* defect chalcopyrite cadmium gallium telluride, bands: r2scan, direction: fastest, kelvin: 300, field: 20, length: 50: Monte Carlo on r²SCAN's valleys electron v_d,max 0.44 10⁷ cm/s, field strength at which the electron drift velocity rises to 90% of its maximum 40 kV/cm, drop in electron drift velocity from its peak to its value at twice the peak field 11 %, electron drift velocity under an applied field of 20 kV/cm 0.288 10⁷ cm/s, mean electron energy ⟨E⟩ (F = 20 kV/cm) 0.070 eV, transient electron drift velocity averaged over the initial 50 nm at 20 kV/cm 0.27 10⁷ cm/s
* calcite-type gallium borate (space group R-3c, no. 167), bands: hse06, direction: fastest, kelvin: 300, field: 20, length: 50, mass: 0.35: ensemble Monte Carlo (on r²SCAN's valleys corrected by HSE06, with an input set by hand) (remark: with an input chosen by hand) electron v_d,max 2.29 10⁷ cm/s, field strength at which the electron drift velocity rises to 90% of its maximum 680 kV/cm, electron drift velocity under an applied field of 20 kV/cm 0.211 10⁷ cm/s, mean electron energy ⟨E⟩ (F = 20 kV/cm) 0.041 eV, transient electron drift velocity averaged over the initial 50 nm at 20 kV/cm 0.20 10⁷ cm/s, Monte Carlo electron mobility along the field 110 cm2/V·s